Computed values

PET-OMat-S (machine-learned potential) gives rhombohedral HfZr [R-3m] a ΔHf of 0.06 eV/atom. PBEsol predicts that triclinic Al₁₂P₆As₃BiSb₂ [P1] has a mean atomic volume of 23.2 Å^3/atom. HSE06@PBE gives a sheet of CdCl2 a theoretical min. direct gap of 5.288 eV. PBEsol gives rhombohedral CaLa₂SnO₆ [R-3] (pressure: 3 GPa) a frequency of the lowest Γ-point optical mode (negative values denote imaginary frequencies) of 92.50 cm^-1, an orientationally averaged electronic relative permittivity εr,∞ of 4.511, a static refractive index n(0) averaged over directions of 2.124 and a signed birefringence (nε − nω) of -0.088.